Simulation summary

When the (0001) BiGeTe3 surface (space group P-31m) is calculated with r2SCAN meta-GGA, the ionization potential is 5.34 eV.

When the (010) surface of In2TeSe2 (space group Cc) is calculated with r2SCAN+rVV10, the ionization potential is 5.09 eV.

We ran r2SCAN meta-GGA on the (001) Cd2SnAs4 surface (space group Pnma) and found that its ionization potential is 4.82 eV.

We ran r2SCAN meta-GGA on the (100) CdInGaTe4 surface (space group I-4) and found that its ionization potential is 5.55 eV.

When the (010) Mg4Ti5SiO16 surface (space group Cm) is calculated with r2SCAN meta-GGA, the ionization potential is 7.18 eV.

When the (010) surface of sigma-Ni2P2O7 (space group P21/c) is calculated with r2SCAN+U, the ionization potential is 7.53 eV.

We ran r2SCAN meta-GGA on the (001) SmTiO3Cl surface (space group C2/m) (remark: 4f levels left out) and found that its ionization potential is 7.63 eV.

When the (110) surface of Mn2ScO5 (space group Cmcm) is calculated with r2SCAN meta-GGA, the ionization potential is 4.71 eV.

We ran r2SCAN+rVV10 on the (001) ordered Hg0.75Zn0.25S surface (space group I-42m) and found that its ionization potential is 5.79 eV.

We ran r2SCAN+rVV10 on the (110) PbGeSe2 surface (space group Pmc2_1) and found that its ionization potential is 4.95 eV.

We ran r2SCAN meta-GGA on the (110) gamma-TaON surface and found that its ionization potential is 6.64 eV.

We ran r2SCAN meta-GGA on the (100) BiAl2S4 surface (space group P4/nnc) and found that its ionization potential is 6.59 eV.

When the (100) pyrite-type CdSe2 surface is calculated with r2SCAN+rVV10, the ionization potential is 5.15 eV.

We ran r2SCAN meta-GGA on the (11-24) RbHgAs surface (space group P6_3/mmc) and found that its ionization potential is 3.66 eV.

When the (100) BaTi2O5 surface (space group Pnma) is calculated with r2SCAN meta-GGA, the ionization potential is 4.94 eV.

When the (100) K3NbTe4 surface (space group I-43m) is calculated with r2SCAN+rVV10, the ionization potential is 5.28 eV.